DFT results

1. OH-terminated amorphous InGaZnO$_4$ (6.9 OH nm⁻²), reaction O-H* + Ru(EtCp)2 → O-Ru(EtCp)* + EtCpH (Ru(EtCp)2 = bis(ethylcyclopentadienyl)ruthenium), A = 1.16 nm², P = 10 Pa: transition-state theory on r²SCAN+rVV10 (remark: this method missed its lab check on sticking probabilities; crowded by its periodic images; one patch of a glass that a learned potential made; the slab has a lower form) log10 of the site-normalised net rate (s⁻¹) at 150 °C, parallel reactions not considered -15.2, log10 of the site-normalised net rate (s⁻¹) at 250 °C, parallel reactions not considered -11.2, log10 of the site-normalised net rate (s⁻¹) at 350 °C, parallel reactions not considered -8.7, log10 of the site-normalised net rate (s⁻¹) at 450 °C, parallel reactions not considered -7.0
2. amorphous SiO2 with 4.1 OH per nm², reaction [C2H3O2]* + Ru(EtCp)(dmpd) → dmpd* + [C2H3O2]Ru(EtCp)* (Ru(EtCp)(dmpd) = (2,4-dimethylpentadienyl)(ethylcyclopentadienyl)ruthenium) at a full inhibitor layer of acetic acid (bound by AcOH + OH* → C2H3O2* + H2O; 3.4 per nm²), 1.45 nm² cell: HSE06-D3(BJ)//r²SCAN+rVV10 (remark: not checked against measurements; one patch of a glass that a learned potential made; the slab has a lower form) reaction energy from the separated reactants to the adsorbed products 0.30 eV, reaction energy from the separated reactants to the separated products 1.97 eV